Computed values

| crystal | symmetry | system | functional | result |
|---|---|---|---|---|
| NbRu2RhAl2 | P2/m | - | r2SCAN | density of states within about 0.4 eV of the Fermi level 0.214 states/eV per atom; highest zone-centre vibration of the computed cell 338.4 cm⁻¹ |
| OTe3Zn4 | No. 215 | - | LDA | density of states within about 0.4 eV of the Fermi level 0.314 states/eV per atom |
| Al2C3GaZr6 | No. 12 | - | HSE06 | density of states within about 0.4 eV of the Fermi level 0.277 states/eV per atom; highest zone-centre vibration of the computed cell 603.6 cm⁻¹; energy of mixing from Zr2GaC and Zr2AlC in the R-3m structure 2.934 meV/atom |
| Al2Pd3RhTa2 | No. 107 | - | PBEsol | density of states within about 0.4 eV of the Fermi level 0.527 states/eV per atom; shear modulus (Hill average) 87.57 GPa; Young's modulus (Hill average) 230.8 GPa; highest zone-centre vibration of the computed cell 346.2 cm⁻¹; energy of mixing from TaRh2Al and TaPd2Al in the P4/mmm structure -5.367 meV/atom; Poisson's ratio (Hill average) 0.318 |
| Ir3O8Ru | No. 148 | - | r2SCAN | density of states within about 0.4 eV of the Fermi level 0.603 states/eV per atom |
| GeIrSi | No. 31 | - | LDA | density of states within about 0.4 eV of the Fermi level 0.373 states/eV per atom; highest zone-centre vibration of the computed cell 447.9 cm⁻¹ |
| BaSrIr2Ge6 | Amm2 | - | PBEsol | density of states within about 0.4 eV of the Fermi level 0.382 states/eV per atom; shear modulus (Hill average) 47.81 GPa; Young's modulus (Hill average) 122.7 GPa; highest zone-centre vibration of the computed cell 247.5 cm⁻¹; energy of mixing from BaIrGe3 and SrIrGe3 in the I4mm structure 1.312 meV/atom; Poisson's ratio (Hill average) 0.283 |
| As7NSi4 | No. 146 | - | HSEsol | density of states within about 0.4 eV of the Fermi level 0.118 states/eV per atom |
| Pt4Pd6LiZn | I4/mmm | - | LDA | density of states within about 0.4 eV of the Fermi level 1.154 states/eV per atom |
| CoCu10Pt | No. 12 | pressurized to 1.5 GPa | HSE06 | density of states within about 0.4 eV of the Fermi level 0.230 states/eV per atom; spin polarisation near the Fermi level -4.44 %; largest spin moment on one atom 2.009 μB |
| IrTi | No. 65 | - | optB88-vdW | density of states within about 0.4 eV of the Fermi level 0.821 states/eV per atom |
| C6Nb2Ta3V | No. 156 | in the unit cell of HfTa3Nb2C6 | PBEsol | density of states within about 0.4 eV of the Fermi level 0.397 states/eV per atom |